DFT results

Compound & Symmetry & Functional & Remark & Result \\
\hline
LiSrP & P4/nmm & r2SCAN & - & hole effective mass (harmonic mean over directions) 0.369 m_0 \\
ZnGa$_2$S$_2$Te$_2$ & P1 & PBEsol & doubtful & hole effective mass (harmonic mean over directions) 0.297 m_0 \\
LiGaSSe & I212121 & PBEsol & - & hole effective mass (harmonic mean over directions) 0.511 m_0; Hill shear modulus 19.53 GPa; Young's modulus (Voigt–Reuss–Hill average) 50.80 GPa; Poisson's ratio (Voigt–Reuss–Hill average) 0.300; polycrystalline longitudinal elastic wave velocity v$_l$ 4.322 km s⁻¹ \\
ZrGeC2 & P3m1 & r2SCAN & doubtful & hole effective mass (harmonic mean over directions) 0.934 m_0 \\